| Formula | Space group | System | Theory | Remark | Result |
|---|---|---|---|---|---|
| LaAlCN2O2 | P3m1, No. 156 | - | SevenNet-l3i5 (machine-learned potential) | - | softest optical mode frequency at q = 0 (negative if unstable) -220.5 cm-1 |
| LaCuTe | P4/nmm | on the lattice of LaAuTe | r2SCAN | without LO-TO splitting | highest phonon wavenumber at q = 0 (without LO–TO splitting) 125 cm-1 |
| HfSnS4 | P-3m1, No. 164 | - | rev-vdW-DF2 | - | V/N 22.4 A^3/atom |
| Ga2MoWO8F2 | P-4m2, No. 115 | +1.6% axial strain in the [100] direction | r2SCAN | - | calculated E_gap 3.59 eV |
| FeRuRhGe | F-43m, No. 216 | - | PBEsol | without LO-TO splitting | highest phonon wavenumber at q = 0 (without LO–TO splitting) 226 cm-1 |
| TiVCo2Sb2 | P-4m2 | - | PBEsol+DMFT | - | largest long-lived d-shell local moment in the paramagnetic state 1.135 μB; maximum equal-time d-shell moment 2.176 μB; quasiparticle mass enhancement factor m*/m_b 1.797 |
| KRbAl2S4 | Pm, No. 6 | - | evGW0@r2SCAN | - | calculated E_gap 5.43 eV |
| CrFe2Pd2 | I4/mmm, No. 139 | - | HISS | doubtful: the cell isn't fully relaxed | net magnetization 2.36 Bohr magnetons per atom |
| CaAgZnSi2 | I-4m2, No. 119 | +1.5% equibiaxial strain in (001) | LDA | - | mean density of states in a window of roughly ±0.2 eV centred on E_F 0.213 states/eV per atom; strain-induced change in total energy 3.771 meV atom⁻¹; average in-plane stress (tensile positive) 2.280 GPa |
| TaNi2Cu | P4/mmm, No. 123 | - | r2SCAN | - | mass density 11.91 g/cm3; average nearest-neighbor distance ⟨d_NN⟩ 2.525 Å; unit cell dimension a 3.054 Å; lattice parameter c 5.410 Å; mean distance between the tantalum site and the 10 closest atoms 2.619 Å |
| Pb2ZnSn3S6 | C2/m | - | HSE06 | - | calculated E_gap 0.83 eV |
| In2GeO | I-42d, No. 122 | - | r2SCAN | - | mean density of states in a window of roughly ±0.2 eV centred on E_F 0.094 states/eV per atom |
| In3AlN3Sb | R3m | - | PBEsol | - | V/N 17.6 A^3/atom |
| Mg2ZnCdSe4 | I-4 | - | PBEsol | - | harmonic average of the effective mass of holes over crystal directions 0.351 mₑ; Voigt–Reuss–Hill shear modulus 17.42 GPa; Hill Young's modulus E_H 47.05 GPa; elastic constant C11 65.88 GPa; elastic constant C12 45.12 GPa |
| Sn4HfS4Se6 | P3m1, No. 156 | - | rVV10 | - | m_e* 0.43 mₑ |
| PdNi2Al | P4/mmm, No. 123 | -1% axial strain in the [001] direction | PBEsol | - | softest optical mode frequency at q = 0 (negative if unstable) 154.4 cm-1 |